Task: estimate the RPBE//rev-vdW-DF2 result for the reaction Zr(CH3NCH2)(N(CH3)2)2(Cp)* → Zr(N(CH3)2)2(Cp)* + CH3NCH2* on Si-terminated ZrSi2(021) (axes c < a < b) (remark: this method puts whole depositions too far uphill).
Answer: reaction energy at infinite separation of the adsorbed species -0.42 eV

Q: What does optB88-vdW//rev-vdW-DF2 give for dissociation of adsorbed CHOH into COH* and H* on Si-terminated Mo5Si3(110) (remark: not checked against measurements)?
A: The reaction energy at infinite separation of the adsorbed species is -0.54 eV.